Simulation summary

When GaEt3 adsorbed on hydroxylated monoclinic ZrO2(-111), with 4.5 bridging OH per nm² (intact molecule, surface coverage 0.75 nm^-2) is calculated with RPBE-D3//r2SCAN+rVV10 (remark: not checked against measurements; a bond of the surface opens), the energy of adsorption, negative when adsorption is favorable is -1.31 eV.

When adsorbed SiH2 on bare Mo(110) (intact molecule, surface coverage 0.89 nm^-2) is calculated with vdW-DF2 (remark: the same calculation in r2SCAN+rVV10 missed its lab check; at best metastable, as a reacted form is lower in r2SCAN+rVV10), the energy of adsorption, negative when adsorption is favorable is -3.33 eV.

When pyrrole adsorbed on α-cristobalite SiO2(101) with 4.9 single silanols per nm² (intact molecule, surface coverage 0.61 nm^-2) is calculated with rev-vdW-DF2//r2SCAN+rVV10 (remark: the same calculation in r2SCAN+rVV10 missed its lab check), the energy of adsorption, negative when adsorption is favorable is -0.69 eV.

When adsorbed CH3NH2 on Ru(10-11) is calculated with RPBE//rev-vdW-DF2 (remark: the same calculation in rev-vdW-DF2 missed its lab check), the Ead (negative = bound) is -0.74 eV and the formation energy relative to CH4(g), NH3(g) and H2(g) is 0.42 eV.

We ran RPBE//rev-vdW-DF2 on PF3 on CO/Rh(111) at a precoverage of 4.0 CO/nm² (in-plane cell area 1.01 nm²) (remark: the same calculation in rev-vdW-DF2 missed its lab check on clean surfaces) and found that its Ead (negative = bound) is -1.11 eV and its adsorption energy difference from the bare surface (positive if weaker) is 0.09 eV.

We ran RPBE//rev-vdW-DF2 on HCN adsorbed on Al-terminated θ-CuAl2(001) (remark: the same calculation in rev-vdW-DF2 missed its lab check; the surface itself rearranges) and found that its Ead (negative = bound) is -1.10 eV and its formation energy relative to CH4(g), NH3(g) and H2(g) is 2.10 eV.

When SiH4 adsorbed on unpassivated 4H-SiC(11-20) (intact molecule, surface coverage 0.93 nm^-2) is calculated with RPBE-D3//r2SCAN+rVV10 (remark: the same calculation in r2SCAN+rVV10 missed its lab check; at best metastable, as a reacted form is lower in r2SCAN+rVV10), the energy of adsorption, negative when adsorption is favorable is -0.54 eV.

We ran ωB97M-V//r2SCAN+rVV10 on OH adsorbed on GaN(0001) with NH2 on 3/4 of the top Ga atoms and NH3 on the remaining 1/4 (intact molecule, surface coverage 0.95 nm^-2) (remark: not checked against measurements; the slab has an unscreened polarization field; at best metastable, as a reacted form is lower in r2SCAN+rVV10) and found that its energy of adsorption, negative when adsorption is favorable is -0.29 eV.

We ran rev-vdW-DF2//r2SCAN+rVV10 on Si(nPr)(OMe)3 adsorbed on amorphous Si2N2O with 1.7 NH2, 3.4 OH and 3.4 NH per nm² (intact molecule, surface coverage 0.85 nm^-2) (remark: not checked against measurements; one small patch, and a learned potential made the glass; the surface is metastable, as it has a lower form) and found that its energy of adsorption, negative when adsorption is favorable is -0.83 eV.

When HfCl4 adsorbed on single-layer MoSe2 without a substrate (intact molecule, surface coverage 0.66 nm^-2) is calculated with ωB97M-V//r2SCAN+rVV10 (remark: not checked against measurements), the energy of adsorption, negative when adsorption is favorable is -0.56 eV.

We ran rev-vdW-DF2//r2SCAN+rVV10 on Mo(CO)6 on clean Cu2O(111) (intact molecule, surface coverage 0.81 nm^-2) (remark: not checked against measurements; partly dissociated, with a bond stretched by over 18%; a bond of the surface opens) and found that its energy of adsorption, negative when adsorption is favorable is -0.84 eV.

We ran r2SCAN+rVV10 on tricarbonyl(1,3-cyclohexadiene)ruthenium adsorbed on Si0.5Ge0.5(100)-(2×1), with one H on each dimer atom (intact molecule, surface coverage 0.82 nm^-2) (remark: not checked against measurements; one random arrangement of the alloy) and found that its energy of adsorption, negative when adsorption is favorable is -0.50 eV.

We ran HSE06-D3//r2SCAN+rVV10 on acetylacetone (enol) adsorbed on Ge(100)-(2×1), with one OH and one H on each dimer, and every OH on the same side of the row (intact molecule, surface coverage 0.78 nm^-2) (remark: not checked against measurements) and found that its energy of adsorption, negative when adsorption is favorable is -0.70 eV.

We ran vdW-DF2 on PCl3 adsorbed on TiN(111), with a full layer of NH in the places of the next N (coverage 1.08 per nm², intact) (remark: not checked against measurements; an idealized termination) and found that its energy of adsorption, negative when adsorption is favorable is -0.44 eV.

We ran RPBE//rev-vdW-DF2 on SiH3N(C(CH3)(NCH(CH3)2))(CH(CH3)2) adsorbed on Ni-terminated δ-Ni2Si(100) (axes b < a < c) (remark: the same calculation in rev-vdW-DF2 missed its lab check) and found that its Ead (negative = bound) is -0.69 eV and its E_form using CH4, NH3, SiH4 and H2 gases as references is 7.62 eV.

When SiH3(NiPr2) adsorbed on Si(100)-(2×1), with one NH2 and one H on each dimer, and every NH2 on the same side of the row (coverage 0.85 per nm², intact) is calculated with rev-vdW-DF2//r2SCAN+rVV10 (remark: not checked against measurements), the energy of adsorption, negative when adsorption is favorable is -0.47 eV.

When SiH4 adsorbed on Si-terminated tetragonal MoSi2(112) is calculated with optB88-vdW//rev-vdW-DF2 (remark: the same calculation in rev-vdW-DF2 missed its lab check), the Ead (negative = bound) is -0.28 eV.

We ran optB88-vdW//rev-vdW-DF2 on AlH2(hfac) adsorbed on Cu(111) (hfac: hexafluoroacetylacetonate) (remark: the same calculation in rev-vdW-DF2 missed its lab check; a bond is so stretched that an adsorbate may be little more than its pieces) and found that its Ead (negative = bound) is -1.37 eV and its formation energy (reference states: Al(s), H2O(g), CH4(g), HF(g), H2(g)) is 6.94 eV.

We ran r2SCAN+rVV10 on CO precursor or reactant on an unpassivated α-Al2O3(0001) surface (intact molecule, surface coverage 0.73 nm^-2) and found that its energy of adsorption, negative when adsorption is favorable is -0.75 eV.

We ran RPBE-D3//r2SCAN+rVV10 on SiHMe3 adsorbed on bare MgO(100) (intact molecule, surface coverage 0.71 nm^-2) (remark: not checked against measurements) and found that its energy of adsorption, negative when adsorption is favorable is -0.65 eV.

We ran r2SCAN+rVV10//rev-vdW-DF2 on Cl adatom on W(110) (remark: the same calculation in rev-vdW-DF2 missed its lab check) and found that its Ead (negative = bound) is -4.44 eV and its formation energy ΔEf with respect to gaseous HCl and H2 is -2.18 eV.

We ran rev-vdW-DF2 on Ir(EtCp)(CO)2 adsorbed on Ir(111) (remark: this method missed its lab check) and found that its Ead (negative = bound) is -3.63 eV and its formation energy relative to Ir(s), CH4(g), H2O(g) and H2(g) is 7.78 eV.

When adsorbed NH3 on Si-terminated TaSi2(10-12) is calculated with rev-vdW-DF2 (remark: this method missed its lab check), the Ead (negative = bound) is -0.89 eV.

When HBr adsorbed on the Si-terminated TiSi(210) surface (b < c < a) is calculated with r2SCAN+rVV10//rev-vdW-DF2 (remark: the same calculation in rev-vdW-DF2 missed its lab check), the Ead (negative = bound) is -0.56 eV.

We ran rev-vdW-DF2 on TiBr4 on clean C54-TiSi2(001) (intact molecule, surface coverage 0.64 nm^-2) (remark: not checked against measurements; partly dissociated, with a bond stretched by over 18%; the thin slab distorts; the surface is metastable, as it has a lower form) and found that its energy of adsorption, negative when adsorption is favorable is -4.56 eV.

We ran RPBE//rev-vdW-DF2 on adsorbed MoOI3 on Si-terminated Mo3Si(110) (remark: the same calculation in rev-vdW-DF2 missed its lab check) and found that its Ead (negative = bound) is -1.94 eV and its formation energy relative to Mo(s), HI(g), H2O(g) and H2(g) is -2.90 eV.

When NH3 adsorbed on hydroxylated monoclinic HfO2(-111), with 2.3 terminal OH and 2.3 bridging OH per nm² (coverage 0.76 per nm², intact) is calculated with r2SCAN+rVV10 (remark: not checked against measurements), the energy of adsorption, negative when adsorption is favorable is -1.47 eV.

We ran r2SCAN+rVV10 on ZrCl4 on clean In0.5Ga0.5As(110) (intact molecule, surface coverage 0.69 nm^-2) (remark: this method missed its lab check; the alloy is an ordered stand-in) and found that its energy of adsorption, negative when adsorption is favorable is -1.32 eV.

When CH2 adsorbed on bare cubic TaN(100), distorted (coverage 0.65 per nm², intact) is calculated with rev-vdW-DF2 (remark: the same calculation in r2SCAN+rVV10 missed its lab check; the thin slab distorts; the surface is metastable, as it has a lower form), the energy of adsorption, negative when adsorption is favorable is -4.21 eV.

When CO adsorbed on Al-terminated Al3Ti(110) is calculated with r2SCAN+rVV10//rev-vdW-DF2 (remark: the same calculation in rev-vdW-DF2 missed its lab check), the Ead (negative = bound) is -1.29 eV and the formation energy relative to CH4(g), H2O(g) and H2(g) is 1.78 eV.

When TiCl4 on the bare (10-10) surface of wurtzite ZnO (intact molecule, surface coverage 0.75 nm^-2) is calculated with rev-vdW-DF2//r2SCAN+rVV10 (remark: not checked against measurements; at best metastable, as a reacted form is lower in r2SCAN+rVV10), the energy of adsorption, negative when adsorption is favorable is -2.79 eV.

When AlCl3 on the clean rutile TiO2(110) surface (intact molecule, surface coverage 0.87 nm^-2) is calculated with RPA@PBEsol//r2SCAN+rVV10 (remark: not checked against measurements; depends on the slab's thickness; counts from the monomer, though the vapour can be largely dimers), the energy of adsorption, negative when adsorption is favorable is -2.21 eV.